Crystal  Symmetry  System  Method  Remark  Result
ordered PbSe₀.₂Te₀.₈  R3m  -  DFT-PBEsol  doubtful  ⟨ε∞⟩ 9.096; direction-averaged n(0) 3.016
magnesium beryllium sulfide Mg₂BeS₃  Cc  -  DFT-r2SCAN  -  volume per atom 20 A^3/atom
PbMg2H6  P4/mmm  -  vdW-DF-C09  -  lowest Γ-point phonon frequency excluding acoustic modes (imaginary reported as negative) -135.2 cm-1
LiZrRuBi intermetallic  F4̄3m  -  PET-OMAD-S (machine-learned potential)  -  shear modulus (VRH average) 51.43 GPa; Young's modulus E in the Hill approximation 135.2 GPa; C11 170.9 GPa; C12 96.70 GPa; C44 64.04 GPa; Poisson's ratio νH in the Hill approximation 0.314
ordered In₀.₂Ga₀.₈P₀.₂As₀.₈  R3m  pressure: 2 GPa  DFT-PBEsol  without LO-TO splitting  maximum zone-center phonon frequency (no LO-TO splitting) 365 cm-1
magnesium calcium oxide MgCa₃O₄  P4̄3m  lattice parameters set to MgCd₃O₄ values  HISS  -  calculated E_gap 5.5 eV
lithium arsenide LiAs₃  C2/m  -  rSCAN  -  calculated E_gap 0.0 eV
NbRh5  Cmmm  +1.2% biaxial strain in the (001) plane  DFT-HSE06  -  volume per atom 14 A^3/atom